With HSE06, we obtain for interstitial H in amorphous In2O3 (in cells of 150 atoms) (Fermi level at the conduction band edge, relative to ½H$_{2}$) (remark: a learned potential made the glass; not checked against measurements) a standard deviation over samples of the formation energy at the most stable site (charge +1) of 0.10 eV and a standard deviation over samples of the formation energy at the most stable site (charge -1, counting only the hydride at -1) of 0.23 eV.
Calculations on interstitial hydrogen in amorphous indium hafnium oxide (In:Hf = 5:1) (Fermi level at the conduction band edge, relative to ½H$_{2}$) with HISS (remark: a learned potential made the glass; not checked against measurements) yield a standard deviation over samples of the formation energy at the most stable site (charge +1) of 0.17 eV and a standard deviation over samples of the formation energy at the most stable site (charge -1, counting only the hydride at -1) of 0.16 eV.